a-SiO2 surface with OH coverage of 4.1 nm⁻², etch step (*O)2SiF2 + H2(g) → (*O)SiHF2 + *OH (H2 breaking the Si-O back bond; once the site has reacted with 1 HF), reacting Si: initial d(Si-F) = 1.57, 1.58 Å, d(Si-O) = 1.60, 1.61 Å, 1.61 Å bond broken, 1.45 nm² supercell / r2SCAN+rVV10 (remark: one patch of a glass that a learned potential made; one site of one small amorphous model; the surface is metastable, as it has a lower form) / Δμ_⊥ per cell (initial surface → adsorbed products, outward positive) -0.05 e Å
a-InGaZnO4 (low density, 5.53 g/cc), O atom (neighbours Ga at 1.82 Å (which has 4 O), Zn at 1.98 Å (5 O), In at 2.14 Å (4 O); 2.4 Å from the defect) at an O vacancy (charge 0; the missing O was bonded to 1 In and 2 Ga; nearest metals Ga at 1.6 Å, In at 1.7 Å, Ga at 2.5 Å, Zn at 3.0 Å and Ga at 3.5 Å), 1 eV broadening, energies calibrated against the measured ZnO peak / r2SCAN with half a core hole (remark: such values missed their lab check; a learned potential made the glass) / leading-edge position of the O K-edge XAS at σ_abs = 0.25 Mb 531.75 eV / O K-edge absorption centroid position in the 528–548 eV window 538.50 eV / energy position of peak 1 of 2 in the O K-edge X-ray absorption near-edge structure 535.2 eV / photon energy of O K-edge absorption peak 2 of 2 538.0 eV
aqueous conversion of [Ga(C3H6NO3)(H2O)4]²⁺ (octahedral, singlet, ligand bound by 1 amine N and 1 carboxyl O, protonated at alcohol O) to [Ga(C3H7NO3)(OH)(H2O)4]²⁺ (octahedral, singlet, ligand bound by 1 carboxyl O, protonated at alcohol O and amine N), balanced by liquid water; ligand, in any protonation state: L-serinate / ωB97M-V/SMD//B3LYP-D4 with no outer waters (remark: not checked against measurements) / standard Gibbs free energy change at 25 °C 14.0 kJ/mol
amorphous indium gallium zinc oxide with an atomic ratio of In:Ga:Zn = 1:3:2, Ga atom (bonded to 4 O at 1.81 to 1.89 Å) (the higher in coupling of 2 such), defect-free, melt-quenched sample 4 / r2SCAN with semicore states (remark: such values missed their lab check; a learned potential made the glass) / quadrupole interaction constant C_Q of the ⁷¹Ga nucleus 20.9 MHz
cubic scandia, boron interstitial (B_i) / DFT (r2SCAN) / nearest-neighbour B–O distance, charge state 0 1.45 Å / nearest-neighbour B–O distance, charge state -1 1.50 Å
Si–C bond hydrolysis of the low-k SiCOH model cluster Si(OSiH3)3-CH3 in liquid water, model with 3 extra explicit waters, reacting associatively in pure water / DLPNO-CCSD(T)/CBS//B3LYP-D4 plus ωB97M-V/SMD solvation (remark: this method missed its lab check; the change with temperature is unreliable) / log10(k_Eyring/s⁻¹) per bond at 80 °C in pure water -21.5 / log10(k_Eyring/s⁻¹) per bond at 160 °C in pure water -17.0
bare anatase TiO2(101), ordered monolayer of the thiol C11H24OS (R-SH → RS* + H*, R = 11-hydroxyundecyl, H* on a surface anion), 2.58 molecules per nm², 1 per cell / optB88-vdW on rev-vdW-DF2 geometries (remark: not checked against measurements; protons moved, so the layer isn't quite the equation's product) / SAM formation energy per molecule vs the unfunctionalized surface and gas-phase precursor (negative if exothermic) -2.20 eV
MeSO3H adsorbed on Si(100)-(2×1), with one OH and one H on each dimer, and every OH on the same side of the row, coverage 0.85 per nm², reacted: split into CH4SO2 (unbound) and O (on Si), 1 S-O bond opened / HSE06-D3//r2SCAN+rVV10 (remark: not checked against measurements; other products may be lower) / reactive adsorption energy relative to the gas-phase molecule (negative = exothermic) -2.38 eV
O-deficient Sn-doped monoclinic Hf0.5Zr0.5O2 (P21/c), 6.25% of cations replaced by Sn and 3.12% of O sites vacant without charge compensation, zero pressure, one Hf15Zr15Sn2O62 SQS / DFT-PBEsol (remark: not checked against measurements) / smallest pseudocubic lattice constant 5.089 Å / intermediate-length cell edge in the pseudocubic setting 5.191 Å / length of the longest pseudocubic cell edge 5.289 Å
one added water molecule (whole or as two hydroxyls) in amorphous In-Ga oxide (In:Ga = 1:2), mean over sites beside voids, Fermi level at the conduction band minimum, against water vapour / hybrid DFT (HSE06) (remark: a learned potential made the glass; not checked against measurements, and a related check on crystals missed; without dispersion) / formation energy (charge 0, as two hydroxyls) -0.77 eV / formation energy (charge 0, as a whole molecule) 0.04 eV
gas-phase dissociation NbMe → Nb + CH3 / ωB97M-V//ωB97X-D3(BJ) (remark: not checked against measurements) / bond dissociation energy at 0 K 2.52 eV
Si⁻ + NH2 channel in DEA to Si(NH2) in the gas phase / PBE0-D3(BJ)//ωB97X-D3(BJ) (remark: not checked against measurements) / thermodynamic threshold energy at 0 K 2.90 eV